Computed values

crystal, space group, functional, electronic density of states at the Fermi level N(EF) [per eV per atom]
FePd14Pt, Amm2, r²SCAN, 1.07
GdMgAg, P-62m, r²SCAN, 0.64
Au8Zn2Si, Cm, r²SCAN, 0.22
LaAu3Ga2, C2/m, r²SCAN, 0.49
TaBe12, I4/mmm, r²SCAN, 0.19
FeRh2Ir, I4/mmm, r²SCAN, 0.55
Ca2Mn2O5, Cm, r2SCAN+U, 0.064
Ba2Rh3Ge, R-3m, r²SCAN, 0.45
CaRuRhB2, I-4m2, r²SCAN, 0.33
Sc3VNi12, P4/mmm, r²SCAN, 0.46
KPtSn3, I4mm, r²SCAN, 0.42
LaCu2Zn5, Immm, r²SCAN, 0.46